Computed values

[r²SCAN+rVV10] Zr2HfCu3 (space group P4/mmm) (remark: doubtful: the cells may be in different spin or electronic states, so their differences needn't come from the stated change): E_form = -0.10 eV per atom
[PET-OMat-S (machine-learned potential)] Nb-Mo-Pt-Al compound NbMo2Pt2Al6 (space group Cm): E_form = -0.36 eV per atom
[HSE06] C4Hf2NbSi (space group P3m1) (remark: doubtful: it includes the strain energy of another functional's geometry): E_form = -0.12 eV per atom
[r²SCAN+rVV10] BaPbTa2O6 (space group P4/mmm): E_form = -2.78 eV per atom